Computed values

Formula & Space group & Case & Theory & Remark & Result \\
\hline
orthorhombic HfGeSi & Cmcm, #63 & (131) slab & DFT (r2SCAN) & - & surface energy 1.3 J/m² \\
orthorhombic Y$_{2}$Sc$_{2}$O$_{6}$H$_{2}$Se & Cmmm, #65 & (010) slab & HSE06, as a correction to r²SCAN+rVV10 & the crystal distorts in a learned potential & ionisation energy by HSE06 at the most stable face 3.28 eV; electron affinity by HSE06 0.78 eV \\
tetragonal Zn$_{2}$Pt$_{5}$Mg & I4/mmm, #139 & - & DFT (r2SCAN) & - & bulk modulus 199 GPa \\
hexagonal Ce$_{2}$AsO$_{2}$ & P6$_{3}$/mmc, #194 & interstitial He atom (He$_\text{i}$) & DFT (r2SCAN) & - & binding energy of one added He atom -0.65 eV; volume that one added He atom takes up 2.2 Å³; change of the cell's net moment with one He atom added 0.06 μB \\
rhombohedral Mo$_{3}$K$_{2}$S$_{4}$ & R$\bar{3}$, #148 & - & DFT (r2SCAN) & - & density 4.00 g/cm³; energy above competing phases 62 meV/atom; cohesive energy 4.34 eV/atom \\
rhombohedral Ge$_{2}$SiN$_{4}$ & R$\bar{3}$, #148 & - & hybrid DFT (HSE06) & - & calculated band gap 4.5 eV \\
rhombohedral Pt$_{3}$Ni$_{2}$ & R$\bar{3}$m, #166 & - & DFT (r2SCAN) & - & bulk modulus 231 GPa \\
monoclinic MnCoY$_{2}$O$_{6}$ & P2$_{1}$/c, #14 & - & hybrid DFT (HSE06) & - & volume 11 Å³ per atom \\